| crystal | symmetry | method | result |
|---|---|---|---|
| NaTaO3 | Cmcm | r2SCAN | distance between the nearest tantalum and oxygen atoms 1.98 Å; distance between the nearest sodium and oxygen atoms 2.38 Å |
| Zr3Mn2Al | P4/mmm | r2SCAN | distance between the nearest zirconium and manganese atoms 2.95 Å; distance between the nearest zirconium and aluminum atoms 2.98 Å |